1. Mn2VF6 (manganese vanadium fluoride) (C2/m): r²SCAN net magnetic moment 0.22 μB/atom
2. LiTlBaMgF6 (F-43m): HSE06 net magnetic moment 0.00 μB/atom
3. Pr3ZnBi5 (P63/mcm): r²SCAN (remark: 4f moments left out) net magnetic moment 0.00 μB/atom
4. LuOCl (P63mc): r²SCAN+rVV10 net magnetic moment 0.00 μB/atom
5. LiAg2VO4 (Pmn21): r²SCAN+rVV10 net magnetic moment 0.00 μB/atom
6. RbAg2EuTe4 (rubidium silver europium telluride) (P4mm): r²SCAN+rVV10 (remark: the magnetic order is undecided) net magnetic moment 0.85 μB/atom
7. Ag2BiTeI3 (Pm): r²SCAN+D4 net magnetic moment 0.00 μB/atom
8. PdPtI4 (palladium platinum iodide) (P-1): r²SCAN+rVV10 net magnetic moment 0.00 μB/atom
9. PbS (lead sulfide) (R3): r²SCAN+rVV10 net magnetic moment 0.00 μB/atom
10. ordered W0.5Mo0.5O3 (Pmc21): r²SCAN+rVV10 net magnetic moment 0.00 μB/atom
11. LiMn2O4 (lithium manganese oxide) (P2/m): r²SCAN+U (remark: the magnetic order is undecided) net magnetic moment 1.00 μB/atom
12. RuP (ruthenium phosphide) (Pnma): HSE06 net magnetic moment 0.00 μB/atom